Calculated properties

Calculations on a Hf–vacancy defect pair (Hf_Si–Va_O) in α-quartz silica (charge +1, spin 1/2, about C1 symmetry, nucleus: O with 1 Si at 1.62 Å and 1 Hf at 1.88 Å, 4.02 Å from the atom with the most spin) with r2SCAN on HSE06 geometries (remark: this charge is never the stable one) yield an electric quadrupole interaction constant eQV_zz/h of O-17 of -2.97 MHz and a Voronoi spin population of the atom of 0.003 electrons.
Calculations on a vacancy of O in monoclinic ZrO2 in P21/c (charge +1, spin 1/2, on the O site with 3 Zr at a mean 2.09 Å, about C1 symmetry, nucleus: O with 4 Zr at 2.10 to 2.28 Å, 4.98 Å from the atom with the most spin) with r2SCAN on HSE06 geometries (remark: the sign means little, as η is near 1) yield an electric quadrupole interaction constant eQV_zz/h of O-17 of -0.66 MHz.
With HSE06, we obtain for a C–vacancy defect pair (C_O–Va_O) in baddeleyite-type hafnium oxide (charge +1, spin 1/2, on the O site with 4 Hf at a mean 2.20 Å and the O site with 3 Hf at a mean 2.08 Å, about C1 symmetry, nucleus: O with 4 Hf at 2.13 to 2.31 Å, 2.65 Å from the atom with the most spin) (remark: this charge is never the stable one; the sign means little, as η is near 1) an electric quadrupole interaction constant eQV_zz/h of O-17 of -0.93 MHz and a quadrupolar asymmetry parameter ηQ of 0.92.
Calculations on interstitial O next to interstitial O in β-Ga2O3 in C2/m (charge -1, spin 1/2, about Ci symmetry, nucleus: O with 1 O at 1.30 Å and 1 Ga at 1.97 Å, part of the defect and with the most spin, mean of 2 alike) with DD-PBE0 on HSE06 geometries (remark: this charge is never the stable one; the sign means little, as η is near 1) yield an electric quadrupole interaction constant eQV_zz/h of O-17 of -14.3 MHz.
With r2SCAN on HSE06 geometries, we obtain for the N interstitial (N_i) in α-alumina in R-3c, rhombohedral (charge 0, spin 1/2, about C1 symmetry, nucleus: O with 1 N at 1.31 Å and 1 Al at 1.72 Å, 1.31 Å from the atom with the most spin) an electric quadrupole interaction constant eQV_zz/h of O-17 of 11.0 MHz and a Voronoi spin population of the atom of 0.361 electrons.
Calculations on Os on Ga's site in InGaZnO4 in P2/m (Ga and Zn ordered in rows, charge +3, spin 1, about Cs symmetry, nucleus: O with 1 Os at 1.80 Å, 1 Ga at 2.10 Å and 1 Zn at 2.19 Å, 1.8 Å from the atom with the most spin, mean of 2 alike) with r2SCAN on HSE06 geometries yield an electric quadrupole interaction constant eQV_zz/h of O-17 of 6.36 MHz and a Voronoi spin population of the atom of 0.155 electrons.
With HSE06, we obtain for a Co atom occupying an In lattice site (Co_In) in bixbyite indium oxide (charge 0, spin 2, on the In site with 6 O at a mean 2.18 Å, about S6 symmetry, nucleus: O with 1 Co at 2.06 Å and 3 In at 2.16 to 2.23 Å, 2.06 Å from the atom with the most spin, mean of 6 alike) (remark: the sign means little, as η is near 1) an electric quadrupole interaction constant eQV_zz/h of O-17 of 1.68 MHz and a quadrupolar asymmetry parameter ηQ of 0.92.
With r2SCAN on HSE06 geometries, we obtain for a vacant Zn site (Va_Zn) in wurtzite zinc oxide (charge 0, spin 1, about Cs symmetry, nucleus: O with 4 Zn at 1.96 to 1.98 Å, 3.02 Å from the atom with the most spin, mean of 2 alike) an electric quadrupole interaction constant eQV_zz/h of O-17 of -0.56 MHz and a Voronoi spin population of the atom of 0.037 electrons.
Calculations on a Cu atom occupying a Ti lattice site (Cu_Ti) in anatase (titanium dioxide) (charge 0, spin 3/2, about C2v symmetry, nucleus: O with 2 Ti at 1.92 Å and 1 Cu at 1.97 Å, 1.97 Å from the atom with the most spin) with r2SCAN on HSE06 geometries (remark: a lower, rearranged state exists; the sign means little, as η is near 1) yield an electric quadrupole interaction constant eQV_zz/h of O-17 of -3.51 MHz.